Calculated properties

a collision-limit estimate on ωB97M(2)//PBE0-D3(BJ) predicts that the gas-phase reaction In(NCO)3 → In(NCO)2 + NCO (remark: not checked against measurements) has a log10 of an upper bound on the high-pressure rate constant in s⁻¹ (200 °C) of -20.1, a log10 of an upper bound on the high-pressure rate constant in s⁻¹ (300 °C) of -13.3 and a log10 of an upper bound on the high-pressure rate constant in s⁻¹ (400 °C) of -8.5.

scalar-relativistic MP2 gives an isolated neutral B–Te atom pair (lowest electronic state found, classical scattering by the repulsive part of the potential, by centre-of-mass energy) (remark: not checked against measurements) a momentum-transfer cross section (at 100 eV) of 2.79 Å², a momentum-transfer cross section (at 300 eV) of 1.54 Å², a momentum-transfer cross section (at 1000 eV) of 0.709 Å² and a momentum-transfer cross section (at 3000 eV) of 0.298 Å².

HISS predicts that V_O near the interface of HfO2/SiO2 on Si0.5Ge0.5(001) pseudomorphically strained to Si (0.1 Å into the amorphous SiO2 from interface 1, the upper (001) face of Si0.5Ge0.5 against SiO2, at a site bonded to 2 Si) (remark: one site in one model; one charge is only metastable; the same calculation in HSE06 missed its lab check) has a transition level above valence band of Si0.5Ge0.5 (0/-1) of 3.06 eV.

r2SCAN with HSE06 band edges gives a Ti interstitial (Ti_i) in rhombohedral YOF (remark: a lower state may be missing; less sure for a partly filled d or f shell; an unsure finite-size correction; a charge may not be stable; the host's gap may be too narrow) a transition level above valence band (+4/+3) of 2.15 eV, a transition level below conduction band (+4/+3) of 4.49 eV, a transition level above valence band (+3/+2) of 2.23 eV and a transition level below conduction band (+3/+2) of 4.41 eV.

DFT (r2SCAN) gives Pca2₁ Hf0.5Zr0.5O2 with 12.5% Te on the cation sites (stress-free, one quasi-random Hf14Zr14Te4O64 cell, single domain, axis 1 the long one and 3 along the polarization as counted from fluorite) (remark: not checked against measurements; functionals disagree widely) a piezoelectric constant e33 of -0.63 C/m².

DFT (r2SCAN) predicts that a complex of substitutional C on the O site and a vacant O site (C_O–Va_O) in sapphire (Al2O3) (in its lowest form at each charge) (remark: not checked against measurements) has a relaxation volume (charge +1, Fermi level at the valence band top) of 7.8 Å³ and a relaxation volume (charge +1, Fermi level at the conduction band bottom) of 15.7 Å³.

CCSD(T)//ωB97X-D3(BJ) predicts that the gas-phase dissociative ionization e⁻ + AlH2(iPr) → AlH2⁺ + iPr + 2 e⁻ (remark: not checked against measurements) has a thermochemical threshold energy at 0 K of 10.15 eV.

ωB97M-V/C-PCM//B3LYP-D4 with no outer waters predicts that the aqueous-phase ligand exchange [Al(C6H4O2)(H2O)4]⁺ + C6H4O2²⁻ → [Al(C6H4O2)2(H2O)2]⁻ + 2 H2O (ligand, in any protonation state: catecholate) (remark: the same calculation in ωB97M-V/SMD missed its lab check) has a log10 of the binding constant at 25 °C of 43.7.

scalar-relativistic Hartree-Fock gives an isolated neutral P–Bi atom pair (lowest electronic state found, spin-unrestricted) (remark: unlike r2SCAN's) a net number of unpaired spins (0.4 Å apart) of 4.

RPBE//rev-vdW-DF2 predicts that MoO2* → MoO* + O* on Mo(110) precovered with 10.7 O/nm² (1.12 nm² cell) (remark: the layer rearranges into a higher form than its reference, and a lower one may exist; the layer has a lower arrangement that the search missed; the barrier may be too high, as the path starts above the reactants' lowest state; the saddle has no imaginary mode on a rigid slab; the barrier may be too low, as DFT didn't follow the whole path) has an activation barrier from the adsorbed reactant of 1.44 eV.

PBE0-D3(BJ) predicts that gaseous SiHMe3 has a dipole moment of 0.59 D, a HOMO energy of -8.54 eV, a calculated HOMO-LUMO gap of 8.36 eV, a zero-point energy of 311.5 kJ/mol, a standard entropy at 298 K of 331 J/(mol K) and a harmonic wavenumber of the strongest infrared band of 911 cm-1.

DFT (r2SCAN) gives an O vacancy with 2 added F near the a-SiO2/a-InGaZnO4 interface (model 2) (1.8 Å into the amorphous SiO2 from interface 2) (remark: one site in one model; not checked against measurements) a binding energy (positive if bound) relative to 2 free F atoms (charge 0 before and after) of 10.21 eV, a binding energy (positive if bound) relative to 2 free F atoms (Fermi level at the VBM of amorphous InGaZnO4) of 6.28 eV, a binding energy (positive if bound) relative to 2 free F atoms (Fermi level at mid-gap of amorphous InGaZnO4) of 7.79 eV and a binding energy (positive if bound) relative to 2 free F atoms (Fermi level at the CBM of amorphous InGaZnO4) of 9.30 eV.